Relaxed structures from a DFT study of interstitial Si near the interface of SiO2 on Si3N4

They can include metastable forms and reference structures, such as a clean host or a free molecule. Learned potentials proposed many of the starting structures, and made any amorphous part.

A periodic cell (H22N162O150Si195, charge +2), relaxed in HSE06:
529
Lattice="11.3 11.3 0 -11.3 11.3 0 0.0291 0.0511 25.4063" pbc="T T T"
O -4.999 10.124 0.129
O 6.29 10.13 0.115
Si -4.44 8.6 0.233
Si 6.875 8.617 0.209
N 1.792 6.49 0.318
Si -8.065 9.694 0.297
Si 3.216 9.745 0.298
O 10.525 10.587 0.326
O -2.284 5.887 0.352
N -0.587 7.877 0.421
O -0.823 10.588 0.357
O -2.334 17.261 0.41
N 1.784 17.749 0.363
N -0.58 19.175 0.459
Si -1.647 2.229 0.675
O 5.009 5.916 0.759
N -7.094 8.34 0.819
N 4.2 8.368 0.769
Si -1.637 13.558 0.751
O 5.002 17.187 0.801
O -0.184 2.914 0.873
N 1.682 9.279 0.879
N 1.694 20.55 0.877
Si 1.196 2.014 1.026
O -0.183 14.252 0.984
N -7.511 11.122 1.074
N 3.789 11.148 1.093
Si 1.177 13.318 1.129
Si -5.161 16.098 1.086
Si 6.138 16.072 1.096
N -2.968 3.082 1.289
Si 3.492 3.844 1.322
Si -5.777 10.905 1.276
Si 5.52 10.9 1.276
N -2.98 14.402 1.321
Si -1.286 6.615 1.397
Si 3.492 15.123 1.374
Si -1.29 17.936 1.443
N -5.021 12.336 1.623
N 6.295 12.316 1.626
O -8.725 13.854 1.682
N -6.201 14.816 1.721
N 5.104 14.795 1.749
N -4.669 7.947 1.823
N 6.633 7.954 1.797
N 9.293 12.165 1.827
O 2.57 13.841 1.766
Si 1.531 6.142 1.945
Si -0.68 11.126 1.918
Si 10.652 11.13 1.884
N -2.024 12.181 1.88
N -0.085 5.508 1.987
N -0.102 16.818 2.028
Si 1.525 17.431 1.99
Si -3.518 12.902 2.098
Si 7.802 12.884 2.075
N 0.711 0.887 2.197
N 2.727 4.981 2.326
Si 5.036 8.404 2.342
N 0.672 12.181 2.266
N -4.17 5.268 2.43
Si -6.254 8.412 2.378
N 2.722 16.27 2.361
N -4.192 16.588 2.441
Si 1.314 9.2 2.576
Si 1.325 20.493 2.579
Si 5.546 13.434 2.732
Si -5.777 13.457 2.725
Si -3.241 3.88 2.795
N 5.21 10.036 2.788
N -6.079 10.054 2.793
Si -3.268 15.201 2.824
Si -3.895 6.912 2.945
N -2.142 7.105 2.887
H -1.015 9.037 2.936
N -0.31 9.763 2.874
Si -7.529 11.016 2.881
Si 3.77 11.012 2.887
Si -3.903 18.233 2.948
N -2.15 18.425 2.92
N -0.29 21.081 2.861
H -1.006 20.37 2.962
N 1.482 7.545 3.055
N 1.483 18.846 3.09
Si -0.309 4.625 3.447
H 3.654 6.839 3.429
N 7.106 13.831 3.409
N -4.228 13.851 3.428
N -8.897 10.181 3.522
N 2.386 10.19 3.517
Si -0.324 15.931 3.483
H 3.618 18.21 3.486
N -6.982 12.563 3.64
N 4.332 12.55 3.641
N 0.887 3.429 3.725
N -1.794 3.853 3.736
N -6.893 7.499 3.698
N 4.41 7.467 3.654
Si 0.732 1.696 3.813
Si 2.39 4.244 3.835
N 0.87 14.741 3.77
N -1.815 15.16 3.761
Si 0.702 13.013 3.864
Si 2.378 15.546 3.868
H -1.548 1.859 4.099
H -1.573 13.216 4.133
N -0.806 1.27 4.44
Si -1.637 6.732 4.525
N -0.841 12.628 4.5
Si -1.647 18.022 4.549
N -0.135 6.003 4.631
N -4.468 7.376 4.568
N 6.823 7.391 4.572
N 2.417 5.668 4.723
Si 1.346 6.919 4.694
N 2.415 16.974 4.748
N -0.138 17.311 4.664
Si 1.349 18.229 4.738
N -9.327 12.444 4.904
N 1.971 12.461 4.907
N 3.434 3.528 4.988
N 3.443 14.834 5
N -2.839 5.566 5.123
Si 5.238 7.203 5.135
Si -9.389 10.721 5.107
Si 1.885 10.741 5.094
Si -7.767 13.166 5.114
Si 3.54 13.169 5.092
N -2.872 16.862 5.126
Si -6.045 7.217 5.159
H 7.456 13.74 5.191
H -3.898 13.762 5.25
Si -2.253 4.024 5.448
Si -2.284 15.33 5.472
N 0.317 10.472 5.689
N 0.351 21.707 5.694
N -2.042 7.819 5.823
Si 10.309 11.603 5.779
Si -1.029 11.661 5.83
Si -3.504 6.862 5.91
N 8.098 14 5.949
Si -3.525 18.163 5.92
N -2.037 19.077 5.858
Si 3.303 4.989 5.956
N 4.866 5.663 6.01
N -3.246 14.022 5.999
Si 3.328 16.302 5.962
N 4.885 16.981 6.019
N 1.835 7.71 6.174
N 3.062 10.16 6.23
N 1.879 19.013 6.223
N -8.214 10.165 6.266
N -2.391 10.734 6.33
H 5.574 10.666 6.325
N 8.947 10.671 6.27
H -0.431 4.981 6.375
H -0.455 16.304 6.362
N 5.047 8.277 6.525
H -5.745 10.701 6.514
N -1.111 4.282 6.649
N -6.214 8.291 6.558
N 4.212 12.83 6.656
N -7.136 12.866 6.726
N -1.128 15.606 6.656
Si -7.924 8.54 6.802
Si 3.336 8.533 6.751
Si -2.014 9.116 6.882
Si 4.319 11.123 6.913
Si -1.998 20.378 6.9
Si -7.034 11.163 7.023
N -0.563 0.844 7.325
N 2.266 5.176 7.372
N -4.276 6.582 7.392
Si 0.36 10.667 7.392
N -0.581 12.167 7.39
N 2.313 16.494 7.382
Si -5.51 16.584 7.425
Si 5.823 16.587 7.418
N -4.31 17.87 7.393
Si 0.364 21.937 7.399
Si 7.491 13.782 7.532
Si -3.825 13.807 7.597
N 6.097 14.857 7.613
Si 1.801 6.807 7.705
N 7.689 9.166 7.729
Si 8.002 10.892 7.732
N -5.234 14.86 7.693
Si 6.311 8.151 7.828
N -3.582 9.191 7.793
Si -3.291 10.924 7.83
Si 1.856 18.113 7.751
Si -4.951 8.158 7.853
N -0.551 9.308 7.924
N 6.819 12.156 7.874
N -4.488 12.193 7.998
Si 4.719 13.852 8.029
N -0.538 20.581 7.973
Si -6.636 13.887 8.134
Si -1.058 3.785 8.243
N -9.673 11.516 8.184
N 1.637 11.536 8.154
N 0.618 14.472 8.246
Si -1.02 15.097 8.238
N 0.577 3.156 8.291
N 3.128 7.723 8.276
N 3.189 19.016 8.337
Si 0.517 1.495 8.431
N -2.377 2.699 8.527
Si 0.545 12.819 8.453
N -2.351 14.027 8.546
Si 1.933 4.082 8.645
N 4.259 10.826 8.639
Si 1.993 15.368 8.612
N 4.88 5.566 8.823
N -7.097 10.886 8.758
N 3.317 14.402 8.843
N 4.949 16.86 8.843
N 0.558 6.965 8.915
N -8.038 14.44 8.948
N 0.619 18.262 8.967
N 8.874 11.15 9.193
Si 5.699 11.658 9.188
Si 0.216 8.617 9.259
N -2.399 11.219 9.303
Si -5.655 11.721 9.283
Si 0.233 19.905 9.329
Si -6.975 7.024 9.431
Si 4.255 7.043 9.37
N 5.581 8.162 9.431
Si 2.651 10.937 9.374
N -5.663 8.173 9.475
Si -8.721 10.997 9.484
N -1.131 4.883 9.558
Si 9.392 12.745 9.611
N 5.17 13.166 9.639
N -1.044 16.147 9.587
H -6.065 16.32 9.597
H 5.322 16.303 9.601
Si -1.837 12.821 9.664
N 1.671 9.56 9.828
N -6.215 13.208 9.775
N 1.675 20.865 9.906
N -0.225 1.27 9.995
H -1.948 16.299 10.006
H -1.975 4.83 10.107
N -0.153 12.686 10.078
N 1.634 4.837 10.175
Si 0.183 5.768 10.174
N 1.727 16.103 10.16
Si 0.276 17.031 10.195
N 6.463 10.639 10.288
Si 3.669 13.603 10.348
N -4.853 10.709 10.367
Si -7.745 13.66 10.487
N 2.579 12.261 10.596
Si 8.049 11.127 10.682
Si -3.278 11.257 10.741
N -8.902 12.338 10.731
N -0.482 8.758 10.829
Si -5.442 9.167 10.849
Si 5.814 9.15 10.814
N 3.725 6.568 10.932
N -0.41 19.945 10.934
H -2.595 7.124 10.999
N 8.432 12.814 11.019
N -2.89 12.989 11.037
N 3.88 17.768 11.014
H -2.508 18.294 11.043
Si 2.846 5.1 11.344
Si 0.967 12.327 11.349
Si 2.956 16.297 11.328
Si 0.632 0.858 11.395
Si 1.066 9.308 11.402
Si 1.156 20.495 11.492
Si -1.41 7.614 11.713
N 3.726 14.755 11.666
N -0.226 6.322 11.791
N 4.365 9.282 11.803
N -7.628 14.907 11.793
N -0.128 17.508 11.839
Si -1.342 18.779 11.797
O 6.935 8.672 11.936
O -4.255 8.829 11.949
N -6.845 9.124 11.917
Si 3.594 7.768 12.142
N 8.668 10.662 12.246
N 0.89 10.782 12.195
N -10.381 10.665 12.29
Si 3.751 18.883 12.304
N 1.901 8.121 12.363
N -2.73 10.943 12.393
N 2.037 19.283 12.403
Si 9.065 12.377 12.52
N -0.548 1.542 12.629
Si -2.507 12.634 12.603
O 2.127 5.503 12.758
O 2.255 16.688 12.759
Si 1.043 6.699 12.889
O 5.667 15.999 12.915
Si 1.158 17.874 12.917
Si 7.401 9.83 13.02
Si -3.953 9.985 13.074
N 6.071 10.986 13.062
N -5.359 11.054 13.091
Si 4.605 14.777 13.19
N -1.782 8.264 13.271
Si -6.795 10.144 13.33
Si 4.542 10.242 13.288
Si -6.969 14.944 13.442
N -1.782 19.318 13.38
N 4.406 7.171 13.515
H -1.164 9.029 13.515
O 3.174 11.1 13.55
Si 0.377 13.332 13.466
N -1.377 13.537 13.549
O 5.475 13.483 13.543
O -8.093 11.074 13.562
O -5.768 16.04 13.629
H -1.225 20.134 13.618
N -6.677 6.977 13.746
O 8.058 12.819 13.734
O -6.266 13.508 13.717
Si -9.664 10.724 13.819
Si 1.576 10.817 13.751
Si -5.283 5.934 13.899
O -3.875 6.781 13.855
O -3.681 13.056 13.877
Si 6.516 12.356 13.984
Si 5.734 6.265 14.143
Si -5.244 12.382 14.097
O -3.954 17.872 14.07
Si 0.06 1.849 14.166
O 1.103 3.072 14.223
O 1.104 14.519 14.284
O 0.755 12.043 14.408
O 0.663 6.974 14.454
Si -2.934 7.962 14.501
O 3.643 14.925 14.522
O 0.785 18.15 14.481
Si -2.967 19.08 14.612
N 7.518 9.304 14.686
N -3.822 9.449 14.695
O 1.239 9.552 14.675
O -10.412 11.845 14.67
O 1.455 20.683 14.659
O 3.411 3.861 14.778
N -6.55 9.441 14.909
N 4.773 9.511 14.871
Si -2.444 13.685 14.882
Si 4.278 7.903 15.069
Si -6.871 7.806 15.244
O -1.073 2.143 15.251
O -5.058 5.154 15.31
Si 1.325 8.115 15.409
Si 2.334 14.484 15.372
Si 1.461 19.284 15.439
Si 2.072 3.316 15.504
O 6.359 11.733 15.493
Si 6.221 10.09 15.627
O -5.189 11.752 15.579
O -3.122 14.972 15.599
O 5.39 6.86 15.667
Si -5.146 10.076 15.677
O 2.849 7.724 15.753
O 2.958 18.835 15.821
O -2.234 7.763 15.936
O -2.053 12.649 16.034
O 2.521 13.008 16.093
O -2.284 18.753 16.06
O -8.961 13.2 16.299
O -5.781 7.321 16.356
O 1.354 4.367 16.529
O 1.863 15.543 16.544
Si -5.012 5.927 16.724
O -0.561 14.624 16.718
Si -1.103 1.958 16.844
O -0.273 17.187 16.825
O -0.921 5.817 16.927
O 0.656 8.28 16.862
O 0.756 19.598 16.85
Si -3.611 15.643 16.976
O -5.18 16.027 16.974
O 6.092 9.802 17.233
O 0.264 12.178 17.241
O 8.729 12.736 17.163
Si -0.966 13.131 17.153
O 0.062 0.965 17.347
Si -2.09 6.864 17.273
O -5.193 9.823 17.283
Si 1.866 12.095 17.297
Si 0.431 15.809 17.267
Si -1.619 17.95 17.292
O -3.562 6.181 17.396
O 2.045 10.473 17.432
Si -9.64 12.175 17.405
Si 0.054 4.666 17.485
O -9.307 10.566 17.496
O -0.857 3.351 17.594
O -2.67 16.721 17.614
O 5.47 16.293 17.709
Si 1.145 9.257 18.072
Si 1.237 20.536 18.095
O -4.117 11.902 18.211
O -6.756 14.247 18.181
O -4.003 14.531 18.302
O 4.756 13.969 18.419
Si -5.624 15.331 18.372
Si -5.3 10.831 18.55
O -1.768 13.191 18.534
Si 5.857 10.631 18.621
O -6.672 11.676 18.625
O 2.369 12.812 18.647
Si 7.972 12.981 18.555
O 7.307 14.455 18.606
O -1.743 7.658 18.659
O -0.251 9.799 18.716
O 6.857 11.865 18.682
Si 5.84 15.122 18.742
O -1.438 18.752 18.681
O 4.41 11.331 18.799
O -9.005 12.81 18.763
O -0.149 21.009 18.783
Si -3.31 13.077 18.891
O 0.393 15.774 18.869
O 0.492 5.096 18.957
Si -7.445 13.016 19.048
O 2.109 19.611 19.131
O 1.969 8.391 19.173
Si 3.9 12.826 19.161
Si -1.362 8.964 19.563
O -5.649 16.294 19.621
Si -1.229 20.106 19.582
O 9.064 12.725 19.705
O 8.623 9.472 19.77
O -2.754 9.73 19.881
O 6.102 9.716 19.937
O -5.196 10.109 19.992
O 3.784 6.718 20.183
O 5.765 15.866 20.162
O 3.812 17.749 20.189
O -3.418 12.965 20.442
Si 2.45 18.622 20.402
Si 0.731 4.984 20.544
Si 2.414 7.546 20.493
Si 0.68 16.007 20.454
O -7.262 13.505 20.561
O 1.234 17.538 20.634
O 1.91 3.877 20.693
O 3.926 13.261 20.707
O 1.83 14.927 20.765
Si 4.876 5.755 20.878
Si 7.441 9.773 20.855
O 1.289 6.461 20.958
O -0.694 8.849 21.047
Si -3.949 9.816 21.001
Si 4.821 16.809 21.071
O -0.618 19.994 21.084
Si 9.022 12.235 21.243
O -0.618 4.52 21.346
O -0.674 15.66 21.333
Si 3.226 3.308 21.432
O 7.723 11.261 21.477
Si 3.146 14.403 21.54
O 10.3 11.314 21.585
O -1.217 11.442 21.575
O 4.207 4.558 21.727
O 2.768 8.573 21.695
Si -2.623 12.257 21.692
O 2.755 19.565 21.693
O 5.907 6.545 21.802
O -4.104 8.506 21.903
O 3.988 15.723 21.93
O -2.267 2.344 22.04
O -5.572 6.404 22.028
O 7.369 8.673 22.032
O -3.686 11.067 22.029
Si -0.53 10.065 22.145
Si -0.404 21.226 22.155
O -10.124 10.218 22.373
O 1.039 10.389 22.4
Si -1.209 3.494 22.497
O -2.352 13.635 22.469
Si -1.203 14.783 22.638
Si 6.857 7.36 22.844
O -8.519 13.843 22.757
Si -4.525 7.272 22.882
O 2.717 13.666 22.882
O 0.072 2.651 22.987
Si 2.114 9.311 22.97
Si 2.187 20.398 22.956
O 0.056 13.904 23.085
O -3.229 6.379 23.264
O -3.206 17.7 23.262
O -1.226 9.542 23.5
O -1.134 20.758 23.507
Si 1.502 2.951 23.645
O -1.942 4.254 23.729
O 1.503 4.633 23.685
O 1.232 8.222 23.788
Si 1.481 14.186 23.752
O -1.828 15.675 23.83
O 1.49 15.868 23.751
O 1.243 19.392 23.804
O 3.688 6.539 23.971
O -8.057 9.712 24.04
O 3.671 17.804 24.031
O 3.18 9.889 24.053
N 6.128 7.758 24.346
N -5.189 7.738 24.389
Si -2.957 5.294 24.451
Si -2.939 16.656 24.487
Si 2.546 5.52 24.569
Si 2.538 16.771 24.615
H 9.527 13.08 24.718
H -1.718 13.108 24.794
O 1.619 1.908 24.878
O -4.371 4.716 25.036
O 1.565 13.154 24.992
O -4.351 16.035 25.034
Si -6.594 7.13 25.149
Si 4.718 7.16 25.103
Si -1.36 9.282 25.093
Si -1.329 20.571 25.096
O 3.345 4.248 25.181
O 3.337 15.499 25.229
O -2.869 8.858 25.339
O 8.444 8.9 25.321
Si 1.067 8.016 25.378
Si 1.071 19.271 25.402
